Simulation summary

We ran ωB97X-D3(BJ) on the gas-phase protolysis Nb((CH3)3CN)(N(CH3)2)3 + HCOOH → Nb((CH3)3CN)(N(CH3)2)2(HCOO) + HN(CH3)2 and found that its length of the newly formed Nb–O bond in the first product is 2.16 Å, its Mayer bond order of the new Nb-O bond in the first product is 0.81, its charge on Nb in the first product from Hirshfeld population analysis is 0.80 e, its H-N distance (new bond, second product) is 1.01 Å and its Mayer bond index for the H-N bond formed in the second product is 0.98.